Computed values

compound; space group; system; functional; remark; lattice thermal conductivity within one 100 nm grain (a) [W/(m K)]; lattice thermal conductivity within one 100 nm grain (b) [W/(m K)]; lattice thermal conductivity within one 100 nm grain (c) [W/(m K)]
AlTaO4; Pnc2; at 600 K; r2SCAN; -; 3.6; 3.3; 2.7
Hf2ZrNi4As4; Pm, monoclinic; evaluated at temperature T = 300 K; r2SCAN; "metallic, and in good metals electrons carry most of the heat; the lattice part leaves out scattering by electrons, so may be too high"; 2.0; 3.5; 2.8
monoclinic KGdW2O8; -; evaluated at temperature T = 600 K; r2SCAN; -; 1.4; 1.1; 1.8
CdGeAsP; I212121, orthorhombic; evaluated at temperature T = 600 K; r2SCAN; -; 1.9; 2.0; 1.7
CaAu2F8; I422, tetragonal; evaluated at temperature T = 300 K; r2SCAN; -; 1.6; 1.6; 2.4
FeNbO3F; P21/m, monoclinic; evaluated at temperature T = 300 K; r2SCAN+U; -; 1.9; 2.7; 2.6
scheelite-type NaReO4; -; evaluated at temperature T = 300 K; r2SCAN; -; 0.87; 0.87; 0.79
Lu3CuO6; P-1, triclinic; evaluated at temperature T = 600 K; r2SCAN; -; 2.8; 2.6; 2.4
CaMn(BO3)2; R-3; at 600 K; r2SCAN+U; -; 6.3; 6.3; 2.9
Na2CoGeO4; Pmn21, orthorhombic; evaluated at temperature T = 600 K; r2SCAN+U; -; 5.1; 2.3; 3.5
Nb4N5; I4/m; at 600 K; r2SCAN; "metallic, and in good metals electrons carry most of the heat; by r2SCAN, their part is 6.7 W/(m K) at 300 K; the lattice part leaves out scattering by electrons, so may be too high"; 4.0; 4.0; 6.1
BiZn2ScO6; R3, rhombohedral; evaluated at temperature T = 300 K; r2SCAN; -; 2.3; 2.3; 2.4
LiCrP2O7; P21, monoclinic; evaluated at temperature T = 300 K; r2SCAN+U; -; 4.2; 3.4; 3.4
BiTeO4; C2, monoclinic; evaluated at temperature T = 600 K; r2SCAN; -; 1.2; 0.72; 0.91
Rb2MnCrS4; Fddd, orthorhombic; evaluated at temperature T = 300 K; r2SCAN+rVV10; -; 1.7; 0.48; 0.36
Ca2V3O8; C2/m, monoclinic; evaluated at temperature T = 600 K; r2SCAN+U; -; 2.3; 2.8; 3.1